Calculated properties

hexagonal Ni6HfGe6 in #191 | DFT-PBEsol | near-Fermi-level density of states (DOS, window half-width ≈ 0.4 eV) 0.580 states/eV per atom
triclinic C23H12F3NO6Se4 in #2 | rVV10 | calculated direct band gap 1.012 eV
orthorhombic PtRu2W in #38 | WC | near-Fermi-level density of states (DOS, window half-width ≈ 0.2 eV) 0.774 states/eV per atom
HoSCl in Pmmn, at 2 GPa | rev-vdW-DF2 (remark: doubtful: the cells may be in different spin or electronic states, so their differences needn't come from the stated change) | calculated band gap 0.00 eV